Relaxed structures from a DFT study of S on O's site near the interface of amorphous HfO2 on monolayer MoS2

They can include metastable forms and reference structures, such as a clean host or a free molecule. Learned potentials proposed many of the starting structures, and made any amorphous part.

A periodic cell (H16Hf92Mo32O191S65, charge +1, net moment 1 μB), relaxed in HSE06+D3(BJ):
396
Lattice="12.6898 10.9897 0 -12.6898 10.9897 0 0 0 19.6023" pbc="T T T"
S 1.287 1.369 1.546
S -3.463 4.11 1.542
S -0.289 4.109 1.542
S -5.071 6.868 1.528
S -1.88 6.856 1.517
S 1.295 6.863 1.537
S 7.621 6.866 1.524
S -9.808 9.624 1.539
S -0.282 9.625 1.52
S 2.88 9.627 1.543
S 9.215 9.635 1.544
S -5.068 12.36 1.537
S 7.615 12.364 1.529
S -6.658 15.101 1.539
S -3.458 15.095 1.547
S -0.29 15.094 1.548
S 6.03 15.104 1.539
S -1.879 17.84 1.514
S 1.293 17.848 1.532
S -0.283 20.609 1.508
S 2.864 4.111 1.574
S 4.432 6.878 1.565
S -6.658 9.621 1.561
S -3.473 9.637 1.555
S 6.03 9.623 1.558
S -8.246 12.363 1.553
S -1.876 12.368 1.571
S 1.287 12.357 1.557
S 4.442 12.363 1.552
S 10.808 12.372 1.555
S 2.863 15.098 1.568
S 4.436 17.869 1.565
Mo -1.868 8.691 3.046
Mo -1.87 19.68 3.038
Mo -0.301 0.442 3.072
Mo -1.881 3.213 3.09
Mo 1.28 3.193 3.1
Mo -0.294 5.949 3.066
Mo 2.868 5.949 3.094
Mo -6.65 5.951 3.072
Mo -3.479 5.953 3.057
Mo 6.041 5.952 3.068
Mo -8.237 8.704 3.094
Mo -5.071 8.693 3.071
Mo 1.292 8.694 3.066
Mo 4.454 8.705 3.093
Mo 7.619 8.693 3.063
Mo -9.828 11.445 3.092
Mo -6.653 11.449 3.087
Mo -0.293 11.432 3.091
Mo 2.866 11.446 3.098
Mo -3.484 11.456 3.085
Mo 6.036 11.45 3.084
Mo 9.203 11.457 3.07
Mo -8.233 14.19 3.094
Mo -5.063 14.195 3.068
Mo -1.878 14.202 3.1
Mo 1.283 14.184 3.105
Mo 4.456 14.191 3.091
Mo 7.625 14.196 3.065
Mo -3.478 16.943 3.056
Mo -0.295 16.937 3.068
Mo 2.868 16.936 3.089
Mo 1.291 19.683 3.059
S 1.258 1.347 4.612
S -3.483 4.132 4.608
S -0.3 4.139 4.619
S 2.879 4.118 4.638
S -5.06 6.866 4.602
S -1.895 6.866 4.583
S 1.285 6.868 4.616
S 4.468 6.866 4.617
S 7.631 6.869 4.596
S -9.832 9.607 4.622
S -6.643 9.613 4.63
S -3.466 9.585 4.568
S -0.289 9.584 4.59
S 2.864 9.607 4.626
S 6.05 9.614 4.626
S 9.224 9.589 4.559
S 1.273 12.345 4.631
S -8.238 12.358 4.63
S -5.073 12.373 4.62
S -1.898 12.355 4.627
S 4.457 12.361 4.632
S 7.62 12.373 4.612
S 10.784 12.353 4.61
S -6.638 15.117 4.608
S -3.483 15.125 4.611
S -0.295 15.129 4.628
S 2.881 15.108 4.636
S 6.051 15.115 4.61
S -1.895 17.859 4.58
S 1.286 17.859 4.611
S 4.462 17.854 4.621
S -0.293 20.578 4.579
H -3.631 10.102 6.673
H 9.015 10.124 6.665
H -1.38 7.414 6.925
H -1.34 18.433 6.905
H -3.592 14.33 7.023
O -10.286 12.916 7.108
O -0.662 2.579 7.248
H -3.703 3.427 7.152
O 2.499 13 7.22
O -0.744 10.63 7.273
O 11.896 10.692 7.264
O -3.495 10.77 7.349
O 9.146 10.796 7.339
O -0.582 13.548 7.343
O -0.486 18.546 7.332
O -0.538 7.484 7.383
H -6.35 16.427 7.407
H 6.319 16.432 7.445
O 6.724 6.319 7.519
Hf -1.907 12.159 7.523
Hf 10.699 12.193 7.518
O 1.563 4.766 7.621
O -5.968 6.314 7.57
O 3.608 6.657 7.555
O 1.653 15.755 7.598
O 3.649 17.645 7.659
O -8.376 9.841 7.833
O 4.31 9.794 7.832
O -3.635 13.785 7.823
O -7.332 14.901 7.78
O 5.346 14.885 7.797
O 8.924 13.828 7.917
O -10.776 9.819 7.984
O 1.912 9.755 7.979
Hf 1.031 2.821 8.194
Hf 3.615 4.785 8.191
O -7.502 12.113 8.25
O -1.585 16.053 8.184
Hf -9.581 11.533 8.32
Hf 3.095 11.491 8.318
O 5.173 12.084 8.264
Hf 1.083 13.851 8.338
Hf 3.632 15.753 8.298
O -1.64 4.936 8.399
Hf -0.018 9.268 8.442
Hf -0.029 20.308 8.391
O -5.117 8.997 8.493
O 7.567 9.008 8.466
Hf 0.185 16.849 8.528
Hf 0.085 5.827 8.574
Hf 3.25 8.222 8.631
Hf -9.426 8.265 8.639
Hf -6.065 13.586 8.6
Hf 6.588 13.59 8.669
Hf -6.697 10.236 8.85
Hf 5.98 10.234 8.844
O 1.29 7.496 9.084
O 1.313 18.54 9.06
Hf 7.244 7.077 9.207
O -5.166 11.675 9.229
O 1.023 1.179 9.309
Hf -5.479 7.063 9.271
O 7.498 11.673 9.252
O 1.097 12.108 9.308
O -3.529 17.453 9.341
O 2.955 3.173 9.374
O -3.57 6.434 9.424
O -1.973 8.849 9.423
Hf -3.568 10.075 9.397
Hf 9.109 10.08 9.398
O -2.193 11.705 9.427
O 10.452 11.744 9.426
O -5.053 15.363 9.428
Hf -2.943 15.425 9.43
O -1.97 19.864 9.392
O 5.306 8.045 9.546
Hf -3.104 4.402 9.641
O -7.378 8.127 9.577
O 2.989 14.226 9.584
O 7.472 15.399 9.583
O 0.594 15.289 9.862
O 0.678 4.213 10.009
O 3.602 5.555 10.086
O 3.737 16.554 10.189
O 3.199 11.128 10.322
O -9.539 11.213 10.33
O -0.533 6.527 10.43
O 0.477 9.678 10.387
O -0.48 17.55 10.414
O 0.441 20.709 10.353
O 5.959 13.53 10.536
O -6.605 13.581 10.49
O -1.525 14.192 10.507
O -1.574 3.235 10.633
O 3.078 8.254 10.759
O 8.467 8.538 10.829
O 5.824 10.532 10.786
O -6.899 10.629 10.775
O 3.066 19.313 10.753
Hf -2.48 7.377 10.941
O -4.233 8.561 10.861
Hf -2.457 18.349 10.903
O 6.543 6.17 11.007
O -4.053 13.649 11.003
O 8.564 13.652 11.011
Hf 2.464 3.983 11.128
O -6.196 6.244 11.094
Hf 4.63 6.922 11.245
Hf 0.892 7.881 11.209
Hf -11.551 11.501 11.182
Hf 1.214 11.493 11.197
Hf 0.879 18.939 11.173
Hf -8.065 7.02 11.302
O 8.884 10.935 11.31
O -3.775 10.954 11.307
Hf -2.314 12.575 11.299
Hf 10.308 12.568 11.323
O -2.435 16.321 11.276
O -2.491 5.371 11.418
Hf 7.104 12.049 11.434
Hf -5.53 12.057 11.42
Hf -5.483 15.177 11.44
Hf 2.974 14.997 11.461
Hf 6.847 15.156 11.577
Hf -0.471 15.679 11.6
Hf -0.588 4.723 11.722
Hf -8.647 10.248 11.868
Hf 4.065 10.156 11.863
O 1.389 5.561 11.965
O 1.523 16.426 11.954
O 1.718 2.32 12.091
O -1.021 8.226 12.135
O 1.832 13.291 12.089
O -1.044 19.252 12.105
O -0.66 0.759 12.192
O -0.601 11.765 12.188
S -7.85 14.868 12.208
O 4.907 15.232 12.31
O 5.216 8.523 12.472
O -7.469 8.646 12.495
O 2.119 10.248 12.506
O -10.608 10.276 12.493
Hf -4.406 9.316 12.778
Hf 8.279 9.292 12.752
O -3.401 7.422 13.01
O 4.597 11.602 13.021
O -5.732 13.427 13.008
O 6.893 13.418 13.044
O -3.399 18.388 12.983
O 1.53 18.893 13.021
O -4.503 4.693 13.061
O 3.832 6.405 13.097
O 1.593 7.887 13.051
O -8.13 11.661 13.065
O -4.379 15.687 13.082
O 3.785 17.556 13.14
O -5.542 10.892 13.173
O 7.161 10.87 13.187
O -2.833 12.714 13.28
O 9.824 12.709 13.301
O -0.351 14.59 13.329
O -0.373 3.62 13.41
O 9.964 9.837 13.52
O -2.706 9.852 13.513
O -0.485 17.16 13.637
O -0.505 6.166 13.705
O 2.802 15.039 13.677
O 2.726 4.101 13.754
Hf 1.771 6.071 14.011
Hf 1.807 17.082 13.979
Hf -1.621 18.95 14.043
Hf -1.628 7.976 14.071
Hf -1.473 11.375 14.127
Hf 11.188 11.359 14.14
Hf 1.347 13.602 14.125
Hf 1.338 2.629 14.179
O -6.65 5.989 14.215
O 6.03 5.894 14.266
Hf 5.029 7.694 14.33
Hf -7.644 7.782 14.337
Hf -4.103 14.014 14.318
Hf 8.557 14.027 14.303
Hf -4.617 6.312 14.42
O -5.485 8.344 14.401
O 7.178 8.294 14.373
Hf 1.627 9.461 14.395
Hf 5.926 11.899 14.441
Hf -4.611 17.284 14.434
Hf 1.62 20.461 14.382
O -0.408 9.615 14.511
Hf -6.763 11.909 14.457
Hf 4.658 15.488 14.455
O -0.417 20.598 14.516
Hf 4.593 4.498 14.675
O 1.727 11.538 14.664
O -10.963 11.55 14.683
O -9.118 9.119 14.843
O 3.582 9.068 14.829
O 4.815 13.512 15.128
O -2.665 17.189 15.141
O -2.67 6.219 15.169
O -7.883 13.485 15.244
Hf -1.088 15.797 15.161
Hf -1.119 4.809 15.25
O -0.216 12.775 15.328
O 0.96 15.564 15.303
O -0.232 1.77 15.36
O 0.93 4.587 15.392
O 1.297 7.547 15.389
O 1.37 18.542 15.363
O -2.486 3.29 15.481
O -4.847 4.562 15.53
O 3.435 5.949 15.537
O 7.544 12.799 15.547
O -2.458 14.284 15.459
O 3.449 16.837 15.476
O -5.147 12.805 15.558
O -4.849 15.532 15.554
O -6.964 10.335 15.657
O 5.722 10.333 15.666
O 10.199 11.536 15.812
O -2.472 11.553 15.796
O -2.697 8.736 15.88
O 9.985 8.72 15.876
O 2.27 2.609 16.144
O 2.288 13.596 16.091
O -7.435 7.842 16.367
O 5.267 7.835 16.358
O -0.669 17.531 16.42
O -0.695 6.506 16.539
O -4.827 6.974 16.497
O 7.875 6.967 16.491
Hf -5.611 8.936 16.598
Hf 7.072 8.925 16.572
O -11.031 9.683 16.637
O 1.674 9.687 16.632
O 5.306 15.519 16.597
Hf -11.407 11.713 16.724
Hf 1.314 11.725 16.703
O -7.416 15.54 16.679
Hf 3.916 9.52 16.835
Hf -8.792 9.51 16.854
Hf -1.425 13.096 17.027
Hf -1.451 2.084 17.053
Hf -2.502 7.152 17.145
O -4.585 10.555 17.15
Hf 4.257 13.457 17.09
O -0.821 15.085 17.147
Hf -2.474 18.121 17.117
O -0.853 4.062 17.213
O 8.093 10.532 17.163
Hf -8.463 13.397 17.189
Hf 0.85 18.721 17.24
Hf 1.227 3.987 17.345
Hf -5.466 5.09 17.345
Hf 0.836 7.74 17.272
Hf -2.398 10.218 17.34
O -9.355 11.517 17.349
O 3.365 11.532 17.283
Hf 1.251 14.984 17.276
Hf 10.275 10.193 17.351
O -0.587 11.141 17.393
O 12.084 11.116 17.411
Hf -5.457 16.095 17.365
Hf 3.818 16.979 17.45
Hf 3.796 6.015 17.532
Hf -4.92 12.564 17.53
Hf 7.761 12.552 17.516
O 3.074 7.94 17.822
O 1.657 16.916 17.843
O 3.075 18.91 17.803
O 1.652 5.936 17.901
O -1.048 8.508 17.938
O 5.818 12.575 17.924
O -1.032 19.451 17.931
O 0.561 2.2 18.032
O -6.864 12.541 17.974
O 0.58 13.216 17.996
O 3.27 14.993 18.038
O 3.25 3.994 18.089
O -7.034 9.507 18.135
O 5.663 9.466 18.136
O 7.842 14.437 18.14
O -3.509 5.681 18.239
O -2.919 12.296 18.176
O 9.756 12.258 18.196
O -4.878 14.446 18.169
O -3.493 16.66 18.227
O 9.034 8.533 18.269
O -3.688 8.562 18.267
O -7.009 6.094 18.52
O 5.694 6.141 18.544
H 5.845 10.335 18.511
H -6.867 10.398 18.47
H -3.129 4.901 18.649
H -3.118 15.886 18.652
H -6.849 6.844 19.096
H 5.87 6.927 19.066
H 8.946 8.423 19.216
H -3.794 8.487 19.216

A periodic cell (H16Hf92Mo32O191S65), relaxed in HSE06+D3(BJ):
396
Lattice="12.6898 10.9897 0 -12.6898 10.9897 0 0 0 19.6023" pbc="T T T"
S 1.299 1.366 1.548
S -3.451 4.105 1.539
S -0.276 4.105 1.544
S -1.866 6.85 1.516
S -5.061 6.862 1.525
S 1.308 6.859 1.544
S 7.631 6.861 1.525
S -9.797 9.62 1.54
S -0.267 9.618 1.521
S 2.892 9.621 1.548
S 9.226 9.629 1.544
S -5.059 12.355 1.537
S 7.626 12.358 1.528
S -6.648 15.097 1.542
S -3.449 15.089 1.544
S -0.278 15.089 1.547
S 6.04 15.1 1.538
S -1.867 17.835 1.513
S 1.305 17.842 1.534
S -0.271 20.604 1.509
S 2.876 4.108 1.58
S 4.442 6.874 1.571
S -6.647 9.616 1.56
S -3.46 9.632 1.554
S 6.041 9.615 1.561
S -8.235 12.36 1.555
S -1.865 12.362 1.568
S 1.299 12.351 1.557
S 4.453 12.357 1.554
S 10.82 12.366 1.554
S 2.874 15.093 1.57
S 4.446 17.864 1.567
Mo -1.856 8.685 3.045
Mo -1.858 19.675 3.038
Mo -0.289 0.437 3.073
Mo -1.869 3.208 3.088
Mo 1.292 3.189 3.104
Mo -6.639 5.946 3.072
Mo -3.468 5.948 3.055
Mo -0.283 5.944 3.069
Mo 2.88 5.945 3.102
Mo 6.053 5.947 3.071
Mo -8.225 8.699 3.095
Mo -5.06 8.687 3.068
Mo 1.304 8.69 3.072
Mo 4.466 8.7 3.098
Mo 7.631 8.688 3.066
Mo -9.816 11.441 3.094
Mo -6.642 11.443 3.088
Mo -0.283 11.427 3.09
Mo 2.877 11.441 3.101
Mo 6.048 11.444 3.086
Mo -3.472 11.451 3.083
Mo 9.215 11.452 3.069
Mo -8.221 14.185 3.098
Mo -5.052 14.19 3.068
Mo -1.867 14.196 3.098
Mo 1.294 14.179 3.105
Mo 4.468 14.185 3.092
Mo 7.636 14.191 3.062
Mo -3.466 16.937 3.055
Mo -0.284 16.931 3.068
Mo 2.879 16.931 3.092
Mo 1.302 19.678 3.06
S 1.27 1.342 4.616
S -3.471 4.127 4.606
S -0.291 4.133 4.621
S 2.891 4.112 4.644
S -5.047 6.861 4.6
S -1.885 6.861 4.583
S 1.294 6.863 4.623
S 4.482 6.862 4.622
S 7.644 6.863 4.599
S -9.82 9.601 4.623
S -6.63 9.607 4.629
S -3.454 9.579 4.564
S -0.28 9.58 4.592
S 2.876 9.603 4.632
S 6.064 9.61 4.63
S 9.238 9.585 4.56
S -1.887 12.349 4.625
S 1.282 12.34 4.632
S 10.796 12.349 4.61
S -8.226 12.352 4.632
S -5.061 12.367 4.62
S 4.469 12.356 4.633
S 7.632 12.368 4.611
S -6.624 15.112 4.611
S -3.47 15.12 4.609
S -0.285 15.123 4.628
S 2.892 15.102 4.637
S 6.064 15.11 4.609
S 4.475 17.849 4.622
S -1.885 17.853 4.579
S 1.297 17.853 4.613
S -0.281 20.573 4.58
H -3.599 10.081 6.662
H 9.021 10.122 6.666
H -1.375 18.411 6.932
H -1.401 7.418 6.96
H -3.562 14.327 7.031
H -3.702 3.418 7.147
O -10.285 12.927 7.118
O 2.489 12.956 7.223
O -0.658 2.574 7.259
O -0.727 10.622 7.28
O 11.884 10.678 7.257
O -3.476 10.754 7.336
O 9.138 10.798 7.338
O -0.572 13.535 7.338
O -0.509 18.525 7.332
O -0.542 7.482 7.385
H -6.368 16.422 7.417
H 6.305 16.413 7.439
O 6.706 6.316 7.517
O 3.587 6.663 7.475
Hf -1.898 12.148 7.532
Hf 10.701 12.19 7.526
O 1.539 4.767 7.598
O -5.986 6.299 7.554
O 1.643 15.735 7.594
O 3.631 17.636 7.639
O -8.391 9.82 7.816
O -3.621 13.771 7.821
O -7.352 14.9 7.765
O 5.328 14.87 7.782
O 4.305 9.741 7.863
O 8.923 13.817 7.911
O 1.92 9.71 8.001
O -10.792 9.805 7.969
Hf 1.033 2.83 8.217
Hf 3.594 4.801 8.158
O -7.513 12.09 8.212
O 5.161 12.057 8.25
O -1.6 16.029 8.201
Hf 3.08 11.437 8.32
Hf -9.593 11.516 8.304
Hf 1.091 13.826 8.343
Hf 3.62 15.749 8.29
O -1.657 4.94 8.392
Hf -0.046 20.293 8.389
O -5.126 8.98 8.471
O 7.554 9.002 8.47
Hf -0.011 9.256 8.455
Hf 0.167 16.826 8.529
Hf 0.078 5.821 8.579
Hf -9.443 8.251 8.629
Hf -6.079 13.575 8.568
Hf 3.273 8.142 8.682
Hf 6.567 13.573 8.662
Hf -6.706 10.224 8.826
Hf 5.969 10.219 8.85
O 1.288 7.476 9.099
O 1.296 18.528 9.051
Hf 7.218 7.068 9.217
O -5.167 11.645 9.195
O 7.488 11.672 9.248
O 1.011 1.168 9.298
Hf -5.497 7.055 9.255
O 1.091 12.088 9.319
O -3.541 17.443 9.346
O 2.946 3.21 9.387
O -3.592 6.425 9.416
O -1.988 8.838 9.415
Hf -3.581 10.066 9.387
Hf 9.098 10.076 9.398
O -2.194 11.691 9.43
O 10.45 11.737 9.429
O -5.075 15.357 9.408
O -1.982 19.858 9.383
Hf -2.973 15.412 9.45
Hf -3.117 4.398 9.632
O 5.282 7.993 9.583
O -7.394 8.112 9.562
O 2.985 14.221 9.578
O 7.454 15.384 9.568
O 0.6 15.278 9.87
O 0.665 4.235 10.005
O 3.532 5.671 9.984
O 3.711 16.558 10.176
O 3.191 11.099 10.322
O -9.554 11.21 10.311
O 0.429 20.705 10.345
O -0.558 6.533 10.43
O 0.469 9.667 10.401
O -6.595 13.542 10.43
O -0.496 17.54 10.408
O 5.939 13.523 10.526
O -1.527 14.184 10.512
O -1.584 3.233 10.621
O -6.917 10.62 10.748
O 3.05 19.308 10.743
O 3.069 8.222 10.845
O 8.465 8.546 10.825
O -4.257 8.559 10.847
O 5.816 10.532 10.786
Hf -2.501 7.373 10.935
Hf -2.478 18.34 10.901
O 6.587 6.192 11.015
O -4.054 13.648 10.985
O 8.548 13.654 11.012
O -6.215 6.235 11.079
Hf 2.494 4.012 11.158
Hf 0.883 7.864 11.22
Hf -11.563 11.509 11.175
Hf 1.209 11.478 11.215
Hf 0.862 18.933 11.167
Hf 4.622 6.806 11.341
Hf -8.082 7.015 11.294
O -3.788 10.949 11.298
O 8.873 10.941 11.305
Hf -2.326 12.568 11.298
Hf 10.295 12.572 11.322
O -2.444 16.313 11.289
O -2.506 5.364 11.41
Hf 7.092 12.048 11.43
Hf -5.547 12.058 11.389
Hf -5.543 15.159 11.421
Hf 2.943 15 11.451
Hf 6.826 15.152 11.564
Hf -0.486 15.673 11.597
Hf -0.594 4.728 11.707
Hf 4.054 10.091 11.839
Hf -8.659 10.248 11.848
O 1.39 5.604 11.961
O 1.503 16.438 11.952
O 1.69 2.337 12.067
S 4.805 4.197 12.137
O -1.067 8.238 12.127
O 1.815 13.294 12.09
O -1.057 19.247 12.099
O -0.675 0.758 12.188
O -0.61 11.76 12.199
O 4.88 15.235 12.296
O 5.284 8.508 12.446
O -7.487 8.641 12.48
O -10.622 10.278 12.479
O 2.122 10.254 12.528
Hf 8.262 9.295 12.749
Hf -4.425 9.324 12.763
O -3.429 7.426 13.004
O 4.582 11.54 13.024
O -8.166 11.661 13.047
O -5.73 13.403 12.993
O 6.862 13.423 13.034
O -3.415 18.389 12.976
O 1.514 18.9 13.015
O -4.53 4.697 13.053
O 1.458 7.926 13.091
O -5.586 10.877 13.144
O -4.435 15.697 13.069
O 3.764 17.557 13.133
O 7.164 10.888 13.187
O 3.726 6.62 13.273
O -2.844 12.723 13.277
O 9.808 12.713 13.299
O -0.368 14.596 13.333
O -0.402 3.626 13.395
O 9.952 9.839 13.512
O -2.733 9.865 13.518
O -0.501 17.167 13.641
O 2.675 4.124 13.72
O -0.544 6.172 13.701
O 2.777 15.046 13.673
Hf 1.747 6.107 14.035
Hf 1.783 17.09 13.975
Hf -1.642 18.955 14.038
Hf -1.647 7.988 14.06
Hf -1.497 11.384 14.134
Hf 11.172 11.362 14.136
Hf 1.324 13.61 14.128
Hf 1.312 2.652 14.16
O -6.673 5.993 14.208
O 5.99 5.985 14.305
Hf -7.666 7.788 14.325
Hf 5.049 7.812 14.346
Hf -4.133 14.025 14.293
Hf 8.532 14.029 14.292
Hf -4.64 6.32 14.411
O -5.51 8.35 14.39
O 7.213 8.335 14.402
Hf 1.6 9.48 14.414
Hf -6.785 11.94 14.415
Hf 5.896 11.889 14.428
Hf 4.635 15.492 14.443
Hf -4.641 17.292 14.424
Hf 1.602 20.474 14.369
O -0.441 9.626 14.538
O -0.434 20.601 14.512
Hf 4.546 4.553 14.621
O -10.989 11.562 14.665
O 1.692 11.553 14.676
O -9.136 9.129 14.828
O 3.552 9.117 14.864
O 4.791 13.514 15.117
O -2.688 17.2 15.138
Hf -1.152 4.82 15.241
O -2.699 6.233 15.169
O -7.904 13.533 15.182
Hf -1.113 15.806 15.161
O -0.253 1.78 15.349
O -0.242 12.792 15.337
O 0.938 15.574 15.305
O 0.884 4.59 15.382
O 1.301 7.564 15.426
O 1.353 18.554 15.358
O -2.513 3.297 15.474
O -4.869 4.568 15.523
O -5.169 12.816 15.541
O 7.521 12.806 15.538
O -2.486 14.298 15.454
O -4.877 15.543 15.536
O 3.429 16.845 15.469
O 3.322 5.833 15.621
O 5.721 10.308 15.644
O -6.977 10.36 15.637
O 10.181 11.541 15.808
O -2.498 11.567 15.801
O 9.971 8.733 15.878
O -2.737 8.753 15.884
O 2.252 2.627 16.124
O 2.267 13.608 16.095
O -7.454 7.859 16.354
O 5.241 7.853 16.392
O -0.691 17.545 16.417
O -0.721 6.523 16.532
O -4.857 6.986 16.49
O 7.857 6.972 16.498
Hf 7.062 8.934 16.597
Hf -5.633 8.957 16.572
O -11.049 9.698 16.625
O 5.283 15.525 16.589
O 1.643 9.703 16.67
Hf -11.418 11.731 16.706
Hf 1.287 11.74 16.717
O -7.433 15.534 16.68
Hf -8.808 9.533 16.835
Hf 3.883 9.518 16.87
Hf -1.466 2.095 17.043
Hf -1.456 13.112 17.027
Hf -2.529 7.166 17.138
Hf -8.472 13.442 17.14
Hf 4.236 13.468 17.082
O -0.846 15.099 17.148
Hf -2.498 18.128 17.112
O -0.882 4.074 17.21
O 8.079 10.549 17.174
O -4.609 10.567 17.157
Hf 0.83 18.737 17.231
Hf 1.202 4.003 17.331
Hf -5.491 5.103 17.333
Hf 0.811 7.744 17.297
Hf -2.425 10.231 17.345
Hf 10.262 10.203 17.347
O -9.365 11.539 17.311
O 3.344 11.548 17.291
Hf 1.228 14.998 17.276
Hf -5.486 16.099 17.35
O 12.07 11.126 17.406
O -0.617 11.16 17.404
Hf 3.795 16.995 17.439
Hf -4.946 12.579 17.51
Hf 7.748 12.569 17.503
Hf 3.765 5.992 17.557
O 3.044 7.934 17.848
O 1.636 16.933 17.84
O 3.057 18.927 17.79
O 1.606 5.934 17.943
O -1.077 8.519 17.945
O -6.89 12.568 17.946
O 5.801 12.579 17.91
O -1.055 19.461 17.935
O 0.543 2.215 18.017
O 0.558 13.234 18.005
O 3.25 15.008 18.034
O 3.222 3.986 18.104
O -7.056 9.525 18.12
O 5.639 9.526 18.146
O 7.811 14.453 18.141
O -3.535 5.692 18.233
O -2.947 12.31 18.179
O 9.74 12.281 18.191
O -4.887 14.457 18.16
O -3.511 16.669 18.228
O 9.002 8.541 18.264
O -3.713 8.57 18.271
H -6.887 10.417 18.45
O -7.034 6.111 18.511
H 5.811 10.42 18.469
H -3.15 4.906 18.627
O 5.681 6.13 18.553
H -3.139 15.884 18.636
H -6.869 6.887 19.051
H 5.859 6.911 19.081
H 8.909 8.431 19.21
H -3.818 8.479 19.219
